Calculated properties

the aqueous cleavage of the Si-N bond of SiF3-NHCH3 (a cluster model of SiCN) by H3PO4, 3 further explicit waters, etchant at 1 mol/L, associative path | PBE0-D3(BJ)/SMD//B3LYP-D4 (remark: this method missed its lab check) | Gibbs energy of the fourth intermediate relative to the separated reactants (adduct, 25 °C) -59.9 kJ/mol | Gibbs energy of the fifth transition state relative to the separated reactants (Si-N breaks, 25 °C) 3.1 kJ/mol | Gibbs energy of the product complex relative to the separated reactants (25 °C) -91.4 kJ/mol
the aqueous cleavage of the B-N bond of B(NH2)2-NHB(NH2)2 (a cluster model of boron nitride) by HF with H3O⁺, 3 further explicit waters, etchant at 1 mol/L, its parts already together, associative path | ωB97M-V/C-PCM//B3LYP-D4 (remark: this method missed its lab check) | Gibbs energy of the fourth intermediate relative to the separated reactants (adduct, 25 °C) -89.2 kJ/mol | Gibbs energy of the fifth transition state relative to the separated reactants (B-N breaks, 25 °C) -38.2 kJ/mol | Gibbs energy of the product complex relative to the separated reactants (25 °C) -147.1 kJ/mol
the aqueous cleavage of the Si-N bond of Si(OSiH3)(NH2)2-NHSiH3 (a cluster model of silicon oxynitride) by HF with H3PO4, 3 further explicit waters, etchant at 1 mol/L, its parts already together, associative path | ωB97M-V/C-PCM//B3LYP-D4 (remark: this method missed its lab check) | Gibbs energy of the fourth intermediate relative to the separated reactants (adduct, 25 °C) -90.9 kJ/mol | Gibbs energy of the fifth transition state relative to the separated reactants (Si-N breaks, 25 °C) -58.8 kJ/mol | Gibbs energy of the product complex relative to the separated reactants (25 °C) -57.8 kJ/mol
cleavage of the Si-N bond in Si(NHSiH3)2F-NHSiH3 (Si3N4 cluster model) by aqueous HF in the presence of H3PO4, 3 extra explicit H2O, [preassociated etchant] = 1 M, associative mechanism | ωB97M-V/C-PCM//B3LYP-D4 (remark: this method missed its lab check) | Gibbs energy of the fourth intermediate relative to the separated reactants (adduct, 25 °C) 9.9 kJ/mol | Gibbs energy of the fifth intermediate relative to the separated reactants (adduct, 25 °C) -40.0 kJ/mol